Simulation summary

bare monoclinic HfO2(001), surface Hf atom (bonded to 5 O, and to O of the adsorbate; 0.9 Å below the adsorbate-free surface's top heavy atom; one of 2 alike) beside reacted H2O (split into OH (on Hf) and H (on O)), coverage 0.95 per nm² by r2SCAN on r2SCAN+rVV10 geometries (remark: the surface is metastable, as it has a lower form; other products may be lower) -> ground-state QTAIM charge of Hf 2.63 e, Q_Bader of Hf (final state, incl. core-hole charge) 2.77 e, range (max − min) of Hf 4f7/2 shifts over like atoms in the initial-state approximation 0.25 eV